Calculated properties

According to transition-state theory on HSE06-D3(BJ)//r²SCAN+rVV10, the reaction O-H* + AlMe2(OiPr) → O-AlMe2* + iPrOH (AlMe2(OiPr) = isopropoxodimethylaluminium) at a full inhibitor layer of (dimethylamino)trimethylsilane (bound by SiMe3(NMe2) + H* → SiC3H9* + C2H7N; 2.7 per nm²) on amorphous Al2O3 with 7.2 OH per nm² (1.11 nm² cell, gas at 10 Pa) (remark: not checked against measurements; from a constrained structure, not a true saddle; one patch of a glass that a learned potential made; the slab has a lower form; the top may be a constrained point on the way into the layer; with estimated vibrations) has a Arrhenius activation energy of the reaction from the adsorbed state (250 °C) of 1.00 eV, a log10 of the rate constant of the reaction from the adsorbed state in s⁻¹ (250 °C) of 3.5, a log10 of the reverse rate constant in s⁻¹ (250 °C) of 1.6 and a log10 of the reaction probability per collision (250 °C) of -7.8.
According to LDA on r²SCAN+rVV10 geometries, 180° domain wall on (010) in ferroelectric orthorhombic Pca2_1 ZrO2 with Si substituted for Zr at the wall (Pbca-like wall, tetragonal mode reversed, polar layers in registry, charge state 0, defect at (0, 0, 0) in the nonpolar parent cell, one defect per 54 Å² of wall, wall motion with O passing through the cation plane) (remark: not checked against measurements) has a barrier for the wall to step through the defect (easier direction) of 0.178 eV, a barrier for the wall to step through the defect (harder direction) of 0.668 eV, a highest overall climb for the wall to pass the defect (easier direction) of 1.215 eV, a highest overall climb for the wall to pass the defect (harder direction) of 1.228 eV and a barrier for the same area of wall without the defect of 0.690 eV.
According to r²SCAN+rVV10, the reaction [C5H9O2]* + HfCl4 → Cl* + [C5H9O2]HfCl3 at a full inhibitor layer of pivalic acid (bound by tBuCOOH + OH* → C5H9O2* + H2O; 2.8 per nm²) on a-SiO2 slab with 4.1 surface OH per nm² (simulation cell cross-section 1.45 nm²) (remark: one patch of a glass that a learned potential made; the slab has a lower form) has a reacting Hf-O distance at the transition state of 3.72 Å, a reacting Cl-Si distance at the transition state of 2.73 Å, a reacting Hf-Cl distance at the transition state of 2.48 Å and a reacting O-Si distance at the transition state of 1.74 Å.
At the ωB97M-V/C-PCM//B3LYP-D4 level, the aqueous reaction Si(NH2)3-NHSi(OH)3 + HF + H3O⁺ (Si–N cleavage, silicon nitride cluster model) (3 additional explicit water molecules, 1 M preassociated etchant, alternative associative pathway, not the lowest path found) (remark: this method missed its lab check; ωB97M-V's Si-N barriers are far below those from measured etch rates) shows a Gibbs energy barrier at 25 °C (largest rise from the reactants or any minimum reached first) of 111.5 kJ/mol.
At the PBE0-D3(BJ) on r²SCAN+rVV10 geometries level, the reaction Al-O + H2O → Al-OH + H-O of one molecule with one Al-O bond in MgAl2O4 in non-crystalline form (at a representative 1.91 Å Al–O bond, attacked Al coordinated by 6 O, leaving O by 3 Al and 1 Mg at 91°, 95° and 166° to the bond) (remark: barely checked against measurements; a learned potential made the glass; other bonds change too; probably about 0.2 eV too low, to judge by coupled cluster on molecules; the search is unsure in glasses with a metal) shows a transition-state energy (relative to the free gas and the empty glass) of 2.04 eV.
At the DFT (r2SCAN) level, C impurity at the (11-22) symmetric tilt boundary with [1-100] tilt axis in hexagonal close-packed Ru (ground-state interstitial site, Γ = 1/0.95 atoms/nm²) (remark: this method missed its lab check) shows a segregation energy from an interstitial site in bulk Ru (negative if bound) of -0.87 eV.
At the r²SCAN+rVV10//rev-vdW-DF2 level, MoBr3 on Mo(111) (remark: the same calculation in rev-vdW-DF2 missed its lab check; some starts fell apart, so it may be short-lived) shows an adsorption energy (negative if bound) of -7.74 eV and a formation energy (against Mo(s), HBr(g) and H2(g)) of -7.30 eV.
At the ωB97M-V/SMD//B3LYP-D4 with no outer waters level, [Hg(NH3)2(H2O)3]²⁺ in aqueous solution (trigonal-bipyramidal geometry, singlet state) shows an intrinsic atomic orbital charge on Hg of 1.39 e, a mean intrinsic atomic orbital charge per ammonia ligand of 0.27 e, a mean intrinsic atomic orbital charge per water ligand of 0.02 e and an intrinsic atomic orbital charge on the most positive H of 0.422 e.
At the DD-RSH-CAM level, a C atom occupying a N lattice site (CN) in Al7InN8 [Cm] (alloy with ordered site occupancy, 2a crystallographic site with 4 adjacent aluminum atoms, 1.92 Å away on average) (remark: this charge state isn't settled) shows a distance from the C atom to its nearest neighbour, Al (charge 0) of 1.98 Å, a displacement of the C atom from the lattice site (charge 0) of 0.08 Å, a distance from the C atom to its nearest neighbour, Al (charge -1) of 1.93 Å and a displacement of the C atom from the lattice site (charge -1) of 0.04 Å.
At the rev-vdW-DF2 + harmonic transition-state theory level, outward diffusion of B at the Si-terminated tetragonal MoSi2(112) surface (1.2 B atoms/nm², from its most stable site 2.15 to 4.3 Å deep to that up to 2.15 Å deep) (remark: not checked against measurements; a lower route may have been missed) shows a log10 of the rate constant in s⁻¹ (200 °C) of -0.2, a log10 of the rate constant in s⁻¹ (300 °C) of 2.1 and a log10 of the rate constant in s⁻¹ (400 °C) of 3.7.
According to r²SCAN+rVV10, OH on fluorinated m-HfO2(001) (7.6 bridging F/nm²) (adsorbed without dissociation, 0.95/nm²) (remark: one of several forms of this termination; the surface is metastable, as it has a lower form) has a shortest bond from adsorbate O to surface Hf of 2.11 Å and a largest change in O-H bond length on adsorption of -0.006 Å.
At the CCSD(T)//ωB97X-D3(BJ) level, the gas-phase dissociative electron attachment e⁻ + GaHI → GaH⁻ + I (remark: not checked against measurements) shows a thermochemical threshold energy at 0 K of 1.49 eV.